DFT results

When RbKSrH4 in I4mm, #107 is calculated with r2SCAN+rVV10, the valence-band separation E_v1 − E_v2 is 0.27 eV.